HSE06 gives Hf4PtZn in Cmmm an energy of formation of -0.51 eV/atom.